Q: What does PET-OMat-S (machine-learned potential) give for CrRh3(0001) [#194] (8.4 Å thick)?
A: The surface energy γ is 2.16 J/m2.

Task: estimate the GGA-PBEsol result for the (110) surface of BaSrAgBi [F-43m] (8.6 Å film).
Answer: surface energy γ 0.51 J/m2

Task: estimate the AM05 result for La2AsTe(110) [#123] (15.6 Å thick) (remark: doubtful: it includes the strain energy of another functional's geometry).
Answer: surface energy γ 0.49 J/m2

Task: estimate the MACE-MPA-0 (machine-learned potential) result for Sr5Si4(010) [#12] (7.2 Å thick).
Answer: surface energy γ 0.77 J/m2

Q: What does MACE-MPA-0 (machine-learned potential) give for the (100) surface of LaRhNiSi2 [P4/nmm] (6.1 Å film)?
A: The surface energy γ is 1.33 J/m2.

Task: estimate the PET-OMat-S (machine-learned potential) result for the (11-20) surface of Au3Ag [P-6m2] (8.6 Å film).
Answer: surface energy γ 0.82 J/m2

Task: estimate the r2SCAN+SOC result for the (101) surface of Nb5Ir4Pd [P4/mmm] (11.2 Å film) (remark: doubtful: it includes the strain energy of another functional's geometry).
Answer: surface energy γ 2.73 J/m2

Q: What does r2SCAN+D3(BJ) give for In3Al2N2P3(100) [#44] (5.6 Å thick)?
A: The surface energy γ is 1.15 J/m2.